Computed values

Compound  Symmetry  Functional  Formation energy from the elements [eV per atom]
CaCd2ZnSe4  R3m, No. 160  DFT-LDA  -0.83